DFT results

K3BrCl2 (P-3m1) was studied in r²SCAN+rVV10, where its calculated band gap E<sub>g</sub> equals 5.2 eV. B2 FeCo (Pm-3m) was studied in DFT (r2SCAN), where its elastic constant C<sub>11</sub> equals 310 GPa, its elastic constant C<sub>12</sub> equals 147 GPa and its elastic constant C<sub>44</sub> equals 152 GPa. BaPdCm2O5 (P4/mbm) was studied in DFT (r2SCAN), where its conduction-band density-of-states effective mass equals 13 m₀, its effective density of states in the conduction band at 300 K equals 1.2e+21 cm⁻³, its ΔE to next CB (same spin) equals 0.00 eV, its valence-band hole effective mass equals 2.4 m₀, its m<sub>dh</sub>* equals 4.9 m₀ and its VB effective density of states at 300 K equals 2.7e+20 cm⁻³. TaNi<sub>6</sub>Al (P4/mmm) was studied in DFT (r2SCAN), where its B<sub>0</sub> equals 222 GPa. Within r²SCAN+rVV10, KSnAsS<sub>5</sub> (Pbam) is found to have an elastic constant C<sub>11</sub> of 29.5 GPa, an elastic constant C<sub>12</sub> of 16.1 GPa, an elastic constant C<sub>13</sub> of 9.0 GPa, an elastic constant C<sub>22</sub> of 32.4 GPa, an elastic constant C<sub>23</sub> of 10.5 GPa and an elastic constant C<sub>33</sub> of 62.9 GPa. Zr<sub>6</sub>Ru<sub>7</sub>Ga<sub>16</sub> (Fm-3m) was studied in DFT (r2SCAN), where its spectral reflectance R(λ) at 450 nm equals 41 %, its spectral reflectance R(λ) at 550 nm equals 56 %, its spectral reflectance R(λ) at 633 nm equals 58 % and its spectral reflectance R(λ) at 650 nm equals 58 %. Within r²SCAN+SOC, LiZrIrPb (F-43m) is found to have a spin splitting ΔE<sub>VB</sub> of 0.00 meV, a valence-band spin-splitting coefficient α of 0.07 eV Å and a SOC-induced conduction-band spin splitting of 220 meV. Within r²SCAN+rVV10, ordered Cs<sub>0.5</sub>Rb<sub>0.5</sub>FeSe<sub>2</sub> (C2) is found to have an average volume per atom of 30 Å^3/atom.